Calculated properties

According to r2SCAN, Ga5In2As6Sb (space group R3m, No. 160) has a lowest optical phonon at the zone centre (negative if imaginary) of 29.12 cm⁻¹.
At the GFN1-xTB (tight binding) level, PtTiNb2S8 (space group P3m1) (+2.4% biaxial strain in the (0001) plane, other dimensions held) (remark: doubtful: it relaxed to a cell whose proportions differ from the given one's by over 8%) shows a density of states within about 0.4 eV of the Fermi level of 1.085 states/eV per atom, an energy relative to the unstrained cell of 6.794 meV/atom and a mean in-plane stress, positive in tension of 2.560 GPa.
At the r2SCAN level, CaBaSbBr (space group R-3m, No. 166) shows a mean electron mass of 0.68 m_e.
According to r2SCAN, the aluminum nitride AlN (under biaxial strain of -1.2% in the (10-10) plane) has a lowest optical phonon at the zone centre (negative if imaginary) of 249.4 cm⁻¹, a mean lattice thermal conductivity at 300 K of 370.9 W/(m K), a lattice thermal conductivity across the c axis at 300 K of 382.7 W/(m K), a lattice thermal conductivity along the c axis at 300 K of 347.5 W/(m K) and a mean lattice thermal conductivity at 300 K with a single isotope of each element of 371.4 W/(m K). Measurements on unstrained AlN (P63mc) find a thermal conductivity of 170 W/(m K) (manufacturer's data). Measurements on unstrained AlN (wurtzite, P63mc) find a thermal conductivity of 2.85 W/(cm K) (300 K, highest measured value).